At the r2SCAN on HSE06 geometries level, an interstitial Mo atom in wurtzite gallium mononitride (charge +1, spin 1/2, about C3v symmetry, nucleus: Ga with 4 N at 1.92 to 1.95 Å, 4.13 Å from the atom with the most spin, mean of 3 alike) (remark: the isotropic part lacks core polarization; in a test radical the isotropic part was over 25% off the all-electron value) shows an A$_{iso}$(⁶⁹Ga) of -8.41 MHz and an axial hyperfine coupling constant b of ⁶⁹Ga (with A∥ = a + 2b) of 0.86 MHz.
According to DD-PBE0 on HSE06 geometries, Be on Ga's site next to S on O's site in beta-Ga2O3 (C2/m) (charge 0, spin 1/2, on the Ga site with 4 O at a mean 1.84 Å and the O site with 3 Ga at a mean 1.91 Å, about Cs symmetry, nucleus: Ga with 4 O at 1.83 to 1.87 Å, 3.25 Å from the atom with the most spin, mean of 2 alike) (remark: this charge is never the stable one; the isotropic part lacks core polarization) has an A$_{iso}$(⁶⁹Ga) of -12.3 MHz and an axial hyperfine coupling constant b of ⁶⁹Ga (with A∥ = a + 2b) of 0.31 MHz.
According to r2SCAN on HSE06 geometries, S on As's site next to interstitial H in zinc-blende GaAs (F-43m) (charge +1, spin 1/2, about C3v symmetry, nucleus: Ga with 4 As at 2.44 to 2.45 Å, 6.78 Å from the atom with the most spin, mean of 3 alike) (remark: this charge is never the stable one; the isotropic part lacks core polarization; in a test radical the isotropic part was over 25% off the all-electron value) has an A$_{iso}$(⁶⁹Ga) of 45.1 MHz and an axial hyperfine coupling constant b of ⁶⁹Ga (with A∥ = a + 2b) of 4.24 MHz.
According to HSE06, a Ga antisite on the P site in zinc-blende gallium monophosphide (charge -1, spin 1/2, about Cs symmetry, nucleus: Ga with 4 Ga at 2.35 to 2.52 Å, part of the defect and with the most spin) (remark: the isotropic part lacks core polarization) has an A$_{iso}$(⁶⁹Ga) of -65.9 MHz and an axial hyperfine coupling constant b of ⁶⁹Ga (with A∥ = a + 2b) of 86.0 MHz.